Simulation summary

| Formula | Symmetry | Case | Method | Remark | Isotropic ¹³⁹La hyperfine coupling a [MHz] | Axial ¹³⁹La hyperfine coupling b (A∥ = a + 2b) [MHz] |
|---|---|---|---|---|---|---|
| hexagonal lanthana | P-3m1 | point defect Zn_La, charge +2, spin 3/2, about C3v symmetry, nucleus: La with 7 O at 2.30 to 2.70 Å, 2.7 Å from the atom with the most spin, mean of 3 alike | PBEsol on HSE06 geometries | a lower, rearranged state exists; the ground state is unsure; the isotropic part lacks core polarization | -8.93 | 8.22 |